The reaction Si-C + CH3OH → Si-OCH3 + H-C of one molecule with one Si-C bond in amorphous hydrogenated silicon carbonitride (a-SiCN:H) containing 39 at.% hydrogen (Si₃₆N₂₂C₂₈H₅₄ model) (at one 1.89 Å bond picked for a low product, with the attacked Si bonded to 1 H, 1 N and 2 C, and the leaving C to 1 H and 3 Si at angles of 90°, 110° and 146° to the bond, before the molecule comes) was studied in r²SCAN+rVV10 (remark: the glass is a bond-switching model), where its partial charge of the attacked silicon from Bader analysis equals 2.83 e and its net atomic charge of the leaving C from Bader analysis equals -2.11 e. Within r²SCAN+rVV10, the reaction Si-CH3 + HF → Si-F + CH4 of one molecule with one Si-CH3 bond in OSG (SiCOH) with two methyl groups per three Si atoms (modeled as Si₂₇C₁₈O₄₅H₅₄) (transition-state geometry for breaking one typical 1.83 Å bond joining the target Si (neighbors: 3 O, 1 C) to the leaving C (neighbors: 3 H, 1 Si, angles to this bond 108°, 111° and 113°)) (remark: the glass is a bond-switching model) is found to have a partial charge of the attacked silicon from Bader analysis of 3.21 e, a net atomic charge of the leaving C from Bader analysis of -0.75 e, a Bader charge q of the F from the incoming molecule of -0.80 e and a partial charge (Bader) on the transferred H of 0.48 e.